Calculated properties

HSE06 on r2SCAN geometries predicts that an In atom (bonded to 4 O at 2.03 to 2.10 Å) in low-density a-InGaZnO₄ (ρ = 5.53 g/cm³) (pristine, quenched model 6) (remark: such values missed their lab check, which had only other elements; a learned potential made the glass; the sign means little, as η is near 1) has a nuclear quadrupole interaction constant C_Q(¹¹⁵In) of -136 MHz.
harmonic transition-state theory on RPBE//rev-vdW-DF2 gives the reaction cyclo[C(CHC)CHCCHCHCH]* + O* → cyclo[C(CHC)CCCHCHCH]* + OH* on Ru(0001) (remark: a much lower path may exist) a common logarithm of the rate constant of the forward reaction in s⁻¹ per site, at 200 °C and unit coverages of -3.3, a common logarithm of the rate constant of the forward reaction in s⁻¹ per site, at 300 °C and unit coverages of -0.2, a common logarithm of the rate constant of the forward reaction in s⁻¹ per site, at 400 °C and unit coverages of 2.0 and a log10 of the reverse rate coefficient in s⁻¹ per surface site at 300 °C, for unit coverages of the reacting species of 2.7.
RPBE//rev-vdW-DF2 gives the reaction MoOCl4* → MoOCl3* + Cl* on Si-terminated tetragonal MoSi2(112) precovered with 12.1 O per nm² (1.24 nm² cell) (remark: the surface itself rearranges; an adsorbed state may be short-lived; it may split as it lands; the layer has a lower arrangement that the search missed; may include a further rebuilding of the surface; the top lies below the separated reactants or products) an activation barrier relative to the adsorbed reactant of 0.13 eV.
r2SCAN predicts that an O atom (neighbours In at 2.19 Å (which has 5 O), In at 2.19 Å (6 O), In at 2.23 Å (4 O), In at 2.38 Å (6 O); 2.92 Å from the defect) at an O vacancy (charge +1; the missing O was bonded to 4 In; nearest metals In at 1.9 Å, In at 2.1 Å, In at 2.4 Å, In at 2.9 Å and In at 3.7 Å) in amorphous In-Zn mixed oxide with a molar In-to-Zn ratio of 5:1 (remark: not checked against measurements; a learned potential made the glass; it may ionize in a larger cell; this form is never the stable one in HSE06) has a ¹⁷O a_iso of -80.0 MHz, an oxygen-17 principal hyperfine parameter A of smallest magnitude of -68.0 MHz, a principal ¹⁷O HFCC (middle in magnitude) of -69.0 MHz and a ¹⁷O HFC tensor principal value of greatest magnitude of -102 MHz.
r2SCAN-D4//ωB97X-D3(BJ) gives the gas-phase ion-pair formation e⁻ + IrCp(PF3) → IrCp⁺ + PF3⁻ + e⁻ (remark: not checked against measurements; a ground state's spin is unsure) a minimum energy thermochemically required for the reaction at 0 K of 9.84 eV.
r2SCAN+rVV10 predicts that ferroelectric Pca21-phase HfO₂ with uncompensated V_O (4.69% of O sites) (mechanically free Hf₃₂O₆₁ cell, single-domain switching, spacer layers turning polar and polar layers nonpolar) has a volume per cation site at the transition state of 32.95 Å^3 and a calculated band gap (at the transition state) of 1.46 eV.
PBE0-D3(BJ) gives gaseous Ru(triaz)3 (triaz: 1,3-diisopropyltriazenido) a Ru-N internuclear separation (center-ligand) of 2.051 Å, an intrinsic atomic orbital charge on the central Ru of 0.94 e and a net Bader charge on the Ru center of 1.43 e.
r2SCAN+rVV10 gives the etch step (*O)3Si(OH) + SF4(g) → (*O)3SiF + SF3(OH)(g) (SF4 replacing OH) on hydroxylated α-cristobalite SiO₂(101) surface with a single-silanol density of 4.9 OH/nm² (in-plane supercell area: 1.63 nm2) a zero-point correction to the activation barrier from the adsorbed state of 0.01 eV, a ZPE correction to the transition-state energy (vs. separated reactants) of 0.03 eV, a change in zero-point energy on adsorption, before reaction of 0.01 eV and a ΔZPE of reaction (separated reactants → separated products) of 0.02 eV.
ωB97X-D3(BJ) gives gaseous SiMeF3⁻ (doublet, anion of: trifluoro(methyl)silane) (remark: the ion is at best metastable) a largest F–Si–F bond angle of 163 °.
transition-state theory on ωB97M-V//r2SCAN+rVV10 predicts that the reaction AsH3(g) → AsH2* + H* (dissociative adsorption; AsH2 goes to the Ga atom and H to the As atom) at two bonded surface atoms (bare Ga and bare As) on clean Al0.5Ga0.5As(110) (1.36 nm² cell) (remark: r2SCAN+rVV10 missed its lab check on barriers; one random arrangement of the alloy) has a base-10 logarithm of the per-site rate (s⁻¹, per free site) of barrier crossing from the gas at 1 Torr and 400 °C of -4.0, a base-10 logarithm of the per-site rate (s⁻¹, per free site) of barrier crossing from the gas at 1 Torr and 550 °C of -2.8, a base-10 logarithm of the per-site rate (s⁻¹, per free site) of barrier crossing from the gas at 1 Torr and 700 °C of -1.8, a log10(k/s⁻¹) from the adsorbed state at 400 °C of 1.6, a log10(k/s⁻¹) from the adsorbed state at 550 °C of 3.6 and a log10(k/s⁻¹) from the adsorbed state at 700 °C of 5.0.
r2SCAN-D4//ωB97X-D3(BJ) predicts that the reaction SF₄Br(g) + e⁻ → SF₄(g) + Br⁻(g) (remark: not checked against measurements; a species has a lower, rearranged form; the neutral has a lower form) has a minimum energy thermochemically required for the reaction at 0 K of -3.64 eV.
PBEsol (partly with r2SCAN force constants) + T-matrix and Boltzmann transport gives interstitial N in C (Fd-3m) (charge +1, no free-carrier scattering) (remark: the same calculation in r2SCAN missed its lab check on dopants that give free carriers; from a small supercell, whose images affect the defect strongly; the force constants are rough) a threshold defect concentration (10% decrease in lattice thermal conductivity κ_lat, 300 K) of 1.9e+18 cm⁻³ and a threshold defect concentration (50% decrease in lattice thermal conductivity κ_lat, 300 K) of 2.6e+19 cm⁻³.
r2SCAN on r2SCAN+rVV10 geometries gives a surface Si atom (bonded to 3 Si, and to Si of the adsorbate; 0.3 Å below the adsorbate-free surface's top heavy atom) beside intact adsorbed Si2Cl6 on unpassivated silicon (100) in the p(2×2) tilted-dimer structure (adsorbate coverage of 0.85 per nm²) (remark: at best metastable, as a reacted form is lower) an initial-state Bader charge of Si (no core hole) of 0.20 e and a final-state partial charge on Si from Bader analysis, including the charge of the core hole of -1.38 e.
r2SCAN+rVV10 gives CF₃I/hydroxylated α-Al₂O₃(0001), bridging OH density 15.3 nm⁻² (not dissociated, surface concentration 0.73E14 cm-2) a shortest I_ads–O_surf bond distance of 2.70 Å, a largest change in I-C bond length on adsorption of 0.019 Å and a largest change in C-F bond length on adsorption of 0.008 Å.
PBEsol on r2SCAN+rVV10 geometries predicts that RP Sr₄Ti₃O₁₀ ((001) film at +2% biaxial strain, space group Aea2, the ideal Ruddlesden-Popper cell's axes a ≤ b) (remark: not checked against measurements) has an average a-axis dynamical effective charge of strontium of 2.47 e, an average Born effective charge of Sr along the b axis of 2.47 e, a mean strontium Born dynamical charge along c of 2.66 e, an average a-axis dynamical effective charge of titanium of 6.37 e, an average Born effective charge of Ti along the b axis of 6.37 e and a mean titanium Born dynamical charge along c of 6.22 e.
PBE0-D3(BJ)//ωB97X-D3(BJ) predicts that the gas-phase dissociative electron attachment e⁻ + iPrCpH → C8H11 (SMILES C[C](C)C1=CC=CC1) + H⁻ (parent molecule: 1-isopropylcyclopentadiene) (remark: not checked against measurements) has a minimum energy thermochemically required for the reaction at 0 K of 2.42 eV.